We ran SOGGA11 on Pb3SnSTeSe2 [Pmm2] and found that its energy of mixing from SnPb3STe3 and SnPb3SSe3 in the Pmm2 structure is 14.09 meV/atom.